[DFT (PBE)] orthorhombic caesium calcium chloride (CsCaCl3) in #65, Y_{Ca}, -1.5% biaxial strain in the (110) plane (indexed on the ordered cell), 25% Y doping: net spin moment of the cell = 1 μB, largest spin moment on one atom = 0.351 μB